Computed values

| Compound | Symmetry | System | Method | Result |
|---|---|---|---|---|
| AsCrZr | #62 | constrained to the ZrCrP lattice | DFT (r2SCAN) | net magnetization 0.00 μB/atom |
| AuCuFe2O4 | #187 | - | SCAN+rVV10 | net magnetization 1.23 μB/atom |
| Ge2HfTa2 | #127 | +1% axial strain in the [110] direction | hybrid DFT (HSE06) | density of electronic states g(E) within roughly 0.2 eV on either side of the Fermi level 0.184 states/eV per atom |
| Mg3N4PbSr | #8 | - | LAK | mean atomic volume 15.0 Å³ per atom |